{"compound": "diffusion of the Al self-interstitial along the coincidence interface of RuAl(110) with Ti-terminated TiN(111)", "system": "domain-matched at 13:21 surface unit cells, 11.3° twist, TiN carrying strains of 1.7% and -1.2%", "method": "PBEsol", "remark": "the same calculation in r2SCAN missed its lab check; an idealized interface; the defect's lowest form includes an antisite, and might come apart; may depend on the cell's width", "Em along [001] [eV]": 1.07, "Em along [1-10] [eV]": 1.07}
{"compound": "diffusion of the Al self-interstitial along the metastable form of the Σ5 (310)[001] symmetric tilt grain boundary in θ-CuAl2", "method": "PBEsol", "remark": "not checked against measurements; metastable, as the host can rebuild around the defect; the defect's lowest form includes an antisite, and might come apart; a path might leave an antisite behind; may depend on the cell's width", "Em along [1-30] [eV]": 0.75, "minimum migration barrier over directions, relative to the bulk value [eV]": -0.22, "migration barrier in the easiest direction minus the bulk's, plus the segregation energy [eV]": -1.61}